DFT results

Calculations on the (010) facet of Pb3SnSe2Te2 in #8 (8.8 Å film) with DFT (LDA) (remark: doubtful: it includes the strain energy of another functional's geometry) yield a specific surface energy of 0.40 J/m^2.
With vdW-DF-cx, we obtain for a 2D slab of Pb5S2I6 in #12 (2 layers) an electron affinity of 4.04 eV.
Calculations on a neutral Sc-on-Al antisite defect (Sc(Al)) in Sc6Al2CN in #225 (40-atom cell, from the pure elements) with PET-MAD-S 1.6 (machine-learned potential) yield an E_form of 2.94 eV.
With WC, we obtain for the (110) surface of AgCu2 in I4/mmm (9.6 Å film) a theoretical energy gap of 0.00 eV.
With PET-OMat-S (machine-learned potential), we obtain for Ta10Ge5Si in I422 a K0 of 199 GPa.
With DFT-r2SCAN, we obtain for the (010) facet of CaPb2Te3 in #71 (12.8 Å film) an IP of 4.68 eV.
Calculations on Ti4IrRh in #123 with DFT-PBEsol yield an atomic volume of 14.9 A^3/atom.
With DFT (LDA), we obtain for a neutral Se interstitial in Ag3VSe4 in P-43m (32-atom cell, from the pure elements) (remark: doubtful: it includes the strain energy of another functional's geometry) an E_form of 1.25 eV.
With r²SCAN+D4+SOC, we obtain for the (11-20) facet of ordered AlP0.2Sb0.8 in #160 (8.5 Å film) (remark: doubtful: it includes the strain energy of another functional's geometry) a specific surface energy of 0.70 J/m^2.
Calculations on the (101) surface of Y5AuCu4 in P4/mmm (10.2 Å film) with DFT-r2SCAN yield a work function φ of 3.47 eV.
With DFT (LDA), we obtain for the (11-20) surface of MgO in P63mc (6.5 Å film) an IP of 5.92 eV. In the lab, MgO (Fm-3m) shows an ionisation energy of 6.7 eV (MIES).
With HSE12s, we obtain for the (11-20) facet of Sr2AgO2Br in #166 (6.0 Å film) an electron affinity of 1.62 eV.
Calculations on a Hf atom occupying a Zr lattice site (Hf(Zr)) (site 2 of 4) in ordered ZrS1.75Se0.25 in #156 (1 in 12) with HSE06+D3(BJ) yield a theoretical maximum bandgap in the neighbourhood of the Fermi energy of 1.240 eV and a theoretical highest occupied to lowest unoccupied eigenvalue gap of 1.240 eV.
Calculations on the (110) facet of HfPdAgAl in #216 (13.6 Å film) with r²SCAN+D3(BJ)-ATM+SOC (remark: doubtful: it includes the strain energy of another functional's geometry) yield a specific surface energy of 1.71 J/m^2.
Calculations on a Na atom occupying a Sr lattice site (Na(Sr)) in SrBi2O4 in #12 (1 in 4) with vdW-DF2 yield a net magnetic moment of the simulation cell (spin only) of 1 Bohr magnetons and a largest on-site spin moment of 0.400 Bohr magnetons.
Calculations on a F atom occupying an O lattice site (F(O)) in Sr3CaIrO6 in #167 (1 in 24) with DFT-HSE06 (remark: doubtful: the cells may differ in a second way, such as a distortion that only some of them made, so their differences needn't come from the stated change) yield a theoretical maximum bandgap in the neighbourhood of the Fermi energy of 2.485 eV and a theoretical highest occupied to lowest unoccupied eigenvalue gap of 1.025 eV.
Calculations on manganese(II) orthogermanate in #55 with DFT-HSE06 (remark: not the ground state) yield a magnetization M of 1.43 Bohr magnetons per atom.
With DFT-r2SCAN, we obtain for the (11-20) facet of In4AlAs3Sb2 in #160 (6.5 Å film) an electron affinity of 4.48 eV.
With HISS, we obtain for a neutral S vacancy (V(S)) (site 5 of 6) in Ag2In2SiS6 in #9 (44-atom cell) a theoretical maximum bandgap in the neighbourhood of the Fermi energy of 2.861 eV and a theoretical highest occupied to lowest unoccupied eigenvalue gap of 2.861 eV. In experiments on undoped Ag2In2SiS6 (Cc), the optical gap is 2.0 eV (single crystal, 300 K, at fixed absorption level 300 cm-1, optical transmission).
With DFT-PBEsol, we obtain for ordered Sn0.25Ge0.75 in #44 an atomic volume of 25.6 A^3/atom.
With HSE12, we obtain for the (11-20) facet of La2ZnVO6 in #148 (5.6 Å film) (remark: doubtful: this k-mesh is coarse for a metal) an IP of 5.83 eV.
Calculations on an As atom occupying a S lattice site (As(S)) (site 1 of 2) in GaSH in #1 (1 in 8) with r²SCAN+rVV10 (remark: doubtful: the cell isn't fully relaxed) yield a net magnetic moment of the simulation cell (spin only) of 1 Bohr magnetons and a largest on-site spin moment of 0.249 Bohr magnetons.
With HLE17, we obtain for an Al atom occupying an O lattice site (Al(O)) in SrRu2O6 in #162 (5.56% Al) a reflectivity R(λ = 589 nm) of 9.318 %, a refractive index at 589 nm of 1.798, an optical constant k at λ = 589 nm of 0.320, a refractive index at 193 nm of 2.027 and an optical constant k at λ = 193 nm of 1.584.
With DFT-HSE06, we obtain for a neutral Pd-on-Fe antisite in Fe2Pd3Ni3 in Pmmm (32-atom cell) a net magnetic moment of the simulation cell (spin only) of 39.18 Bohr magnetons and a largest on-site spin moment of 3.674 Bohr magnetons.